First-principles data

Task: estimate the transition-state theory on rev-vdW-DF2//r²SCAN+rVV10 result for the reaction [C2H5O]* + MoO2Cl2 → Cl* + [C2H5O]MoO2Cl* at a full inhibitor layer of ethanol (bound by EtOH → C2H5O* + ½ H2; 5.7 per nm²), less one molecule per cell, on bare Ru(0001) (1.57 nm² cell, gas at 10 Pa) (remark: not checked against measurements; the adsorbed precursor is ionized, so this holds only at about one per cell; with estimated vibrations).
Answer: lg(rf / s⁻¹) per site, reverse reaction excluded, T = 400 °C 4.2